DFT results

1. fluorite-type CoSi2 in Fm-3m, -2% biaxial strain in the (001) plane: PW91 DOS within ~0.2 eV of E_F 0.352 states/eV per atom, ⟨v_F⟩ 7.279 10⁵ m/s, strain energy 6.689 meV/atom, average in-plane stress (tensile positive) -4.141 GPa
2. Mo6PtNi in P4/mmm: rSCAN DOS within ~0.2 eV of E_F 0.766 states/eV per atom
3. VFe2Al in Fm-3m, -1.5% uniaxial strain along [001]: DFT (LDA) (remark: doubtful) DOS within ~0.2 eV of E_F 0.107 states/eV per atom
4. CrReS4 in P2/m: DFT-r2SCAN DOS within ~0.2 eV of E_F 0.347 states/eV per atom
5. SnZnSe2 in P4mm: MS2 DOS within ~0.2 eV of E_F 0.246 states/eV per atom, ⟨v_F⟩ 5.138 10⁵ m/s
6. α′-Ag3In in Pm-3m, +3% uniaxial strain along [001]: rVV10 DOS within ~0.2 eV of E_F 0.312 states/eV per atom, ⟨v_F⟩ 11.58 10⁵ m/s
7. Hf2VMoSi4 in Pmmm: DFT-PBEsol DOS within ~0.2 eV of E_F 0.817 states/eV per atom
8. Co2CuPtAl4 in P1, -0.8% uniaxial strain along [001]: DFT-r2SCAN DOS within ~0.2 eV of E_F 0.647 states/eV per atom, strain energy 0.530 meV/atom, σ_uniaxial (tensile > 0) -1.665 GPa